With r2SCAN meta-GGA, we obtain for NaPb$_2$IrO$_6$ (R3, rhombohedral) a mean atoms-in-molecules (AIM) basin volume for Na of 7.7 Å^3, a mean atoms-in-molecules (AIM) basin volume for Pb of 18.9 Å^3, a mean atoms-in-molecules (AIM) basin volume for Ir of 10.9 Å^3 and a mean atoms-in-molecules (AIM) basin volume for O of 13.5 Å^3.

With r2SCAN+rVV10, we obtain for C11H18O4 (P-1) a mean atoms-in-molecules (AIM) basin volume for C of 7.7 Å^3, a mean atoms-in-molecules (AIM) basin volume for H of 6.4 Å^3 and a mean atoms-in-molecules (AIM) basin volume for O of 15.7 Å^3.